Simulation summary

GaN(0001) surface with 3/4 ML NH2 and 1/4 ML NH3 atop Ga, after substitution of Br for 1.0 NH2 per nm², 1.05 nm² surface cell | HSE06//r²SCAN+rVV10 (remark: the polar slab has an unscreened field) | shift of the vacuum level from the unmodified surface (against the potential deep in the slab) 0.35 eV
H-terminated Ge(110) (one H per top Ge) with 17.7 O per nm² adsorbed, 1.36 nm² surface cell | rev-vdW-DF2//r²SCAN+rVV10 (remark: a rebuilt layer, which a real surface needn't reach; r2SCAN+rVV10 missed its lab check on level shifts) | shift of the vacuum level from the unmodified surface (against the potential deep in the slab) 1.95 eV
originally bare (1-102) face of alpha-Al2O3 with 1.6 oxygen atoms removed per square nanometer and 2 F put in place of each, 1.22 nm² surface cell | rev-vdW-DF2//r²SCAN+rVV10 (remark: a rebuilt layer, which a real surface needn't reach) | shift of the vacuum level from the unmodified surface (against the potential deep in the slab) 0.60 eV
pristine Cu2O(111) after adsorption of 9.7 HCl/nm², 1.24 nm² surface cell | HSE06//r²SCAN+rVV10 (remark: a rebuilt layer, which a real surface needn't reach) | shift of the vacuum level from the unmodified surface (against the potential deep in the slab) 0.71 eV
initially bare monoclinic WO3(001), after adsorbing 5.5 HBr per nm², 1.08 nm² cell | HSE06//r²SCAN+rVV10 | shift of the vacuum level from the unmodified surface (against the potential deep in the slab) -0.17 eV
4H-SiC(000-1) terminated by one H per top-layer C atom, after adsorption of 3.1 HF nm⁻², 0.98 nm² surface cell | rev-vdW-DF2//r²SCAN+rVV10 (remark: a rebuilt layer, which a real surface needn't reach; on the hexagonally stacked one of this polytype's two terraces; r2SCAN+rVV10 missed its lab check on level shifts) | shift of the vacuum level from the unmodified surface (against the potential deep in the slab) 0.82 eV
initially bare α-quartz SiO2(0001), closed by siloxane bridges, after replacing 3.5 O per nm² by S, 1.44 nm² cell | RPBE//r²SCAN+rVV10 | shift of the vacuum level from the unmodified surface (against the potential deep in the slab) -0.01 eV
diamond(100)-(2×1), with one H on each dimer atom, after replacing 4.0 H per nm² by Br, 1.01 nm² surface cell | HSE06//r²SCAN+rVV10 (remark: r2SCAN+rVV10 missed its lab check on level shifts) | shift of the vacuum level from the unmodified surface (against the potential deep in the slab) 1.52 eV
AlN(0001) with 75% of the surface Al atoms terminated by OH and 25% by H2O, after adsorption of 8.0 HF/nm², 1.00 nm² surface cell | r²SCAN+rVV10 (remark: a rebuilt layer, which a real surface needn't reach; the polar slab has an unscreened field; the starting surface has a lower form) | shift of the vacuum level from the unmodified surface (against the potential deep in the slab) 0.26 eV
amorphous Si2N2O surface carrying 1.7 NH2, 3.4 OH and 3.4 NH per nm², with 6.8 HCl per nm² adsorbed, 1.18 nm² surface cell | r²SCAN+rVV10 (remark: a rebuilt layer, which a real surface needn't reach; one patch of a glass that a learned potential made; the starting surface has a lower form) | shift of the vacuum level from the unmodified surface (against the potential deep in the slab) 1.32 eV
initially bare TiO2-terminated tetragonal SrTiO3(001) surface with 2 F in place of each of 0.8 O per nm², 1.21 nm² surface cell | r²SCAN+rVV10 | shift of the vacuum level from the unmodified surface (against the potential deep in the slab) 0.41 eV
β-Si3N4(10-10) with 4.5 NH2 and 4.5 NH per nm², in which Cl has replaced 1.5 NH2 per nm², 1.32 nm² surface cell | r²SCAN+rVV10 | shift of the vacuum level from the unmodified surface (against the potential deep in the slab) 0.60 eV
initially bare rutile GeO2(110), after replacing 8.4 O per nm² by S, 1.07 nm² surface cell | r²SCAN+rVV10 (remark: a rebuilt layer, which a real surface needn't reach; sensitive to the slab's thickness) | shift of the vacuum level from the unmodified surface (against the potential deep in the slab) 0.08 eV
clean GaAs(110) surface after uptake of 3.0 Cl atoms/nm², 1.35 nm² surface cell | rev-vdW-DF2//r²SCAN+rVV10 (remark: a rebuilt layer, which a real surface needn't reach; r2SCAN+rVV10 missed its lab check on level shifts) | shift of the vacuum level from the unmodified surface (against the potential deep in the slab) 0.84 eV
rearranged, fluorinated (-111) surface of monoclinic HfO2 with fluorine on it, after adsorbing 0.8 molecules of HF per square nanometer, 1.31 nm² surface cell | HSE06//r²SCAN+rVV10 (remark: a rebuilt layer, which a real surface needn't reach) | shift of the vacuum level from the unmodified surface (against the potential deep in the slab) -0.40 eV
hydroxylated (111) surface of MgO bearing 13.1 bridging OH groups per nm², following replacement of 3.3 of these groups per nm² with bromine, 0.92 nm² surface cell | r²SCAN+rVV10 | shift of the vacuum level from the unmodified surface (against the potential deep in the slab) 2.92 eV
Cl/Si0.5Ge0.5(100)-p(2×2) (buckled dimers) at 4.9 Cl nm⁻², from the clean surface, 1.23 nm² surface cell | r²SCAN+rVV10 (remark: one random arrangement of the alloy; this method missed its lab check on level shifts) | shift of the vacuum level from the unmodified surface (against the potential deep in the slab) 0.84 eV
initially bare bixbyite Y2O3(111) surface at an adsorbed HBr coverage of 1.5 nm⁻², 1.94 nm² surface cell | RPBE//r²SCAN+rVV10 | shift of the vacuum level from the unmodified surface (against the potential deep in the slab) 0.34 eV
I/Si(100), coverage 6.8 I nm⁻², adsorbed on the clean p(2×2) buckled-dimer reconstruction, 1.18 nm² surface cell | rev-vdW-DF2//r²SCAN+rVV10 (remark: r2SCAN+rVV10 missed its lab check on level shifts) | shift of the vacuum level from the unmodified surface (against the potential deep in the slab) 0.11 eV